Calculated properties

compound & space group & theory & remark & highest-frequency Γ mode without LO–TO splitting [cm-1] \\
\hline
monoclinic Ga₂Fr₂Sb₂O & C2/m, #12 & r2SCAN+D3(BJ) & without LO-TO splitting & 640 \\